First-principles data

compound	space group	system	theory	adsorption energy of CH3 by a learned potential, on a structure that it relaxed and DFT didn't [eV]
LaNi2P2	I4/mmm	(103) surface	learned potential, on a structure that it relaxed and DFT didn't	0.65